First-principles data

Formula  System  Method  Remark  A$_{iso}$(⁵⁹Co) [MHz]  ⁵⁹Co dipolar hyperfine term A$_{dip}$ (A$_∥$ = A$_{iso}$ + 2A_dip) [MHz]
anatase titanium dioxide  cobalt atom occupying a titanium lattice site, charge -2, spin 3/2, about C2 symmetry, nucleus: Co with 6 O at 2.02 to 2.13 Å, part of the defect and with the most spin  DD-PBE0 on HSE06 geometries  transition-metal guests' couplings missed their lab check; the orbital term is left out, and may be large  -159  27.9
A-lanthanum oxide  cobalt atom occupying a lanthanum lattice site, charge +3, spin 5/2, about Cs symmetry, nucleus: Co with 4 O at 1.79 to 1.83 Å, part of the defect and with the most spin  r2SCAN on HSE06 geometries  transition-metal guests' couplings missed their lab check; a lower, rearranged state exists; the orbital term is left out, and may be large; in a test radical the isotropic part was over 25% off the all-electron value  -118  -1.78